1. ScZnGe (Pnma): PBE calculated band gap 0.00 eV
2. Mg2BeBr6 (P-31m): HSE06 calculated band gap 5.58 eV